DFT results

At the HSE06 level, Pb$_2$CdSe$_3$(10$\bar{1}$0) surface [P$\bar{3}$m1, #164] (14.6 Å film) shows a mean distance to the closest neighbouring atom of 2.826 Å, a height difference between the highest and lowest nuclei in the film of 13.40 Å and a shortest interatomic contact of 2.664 Å.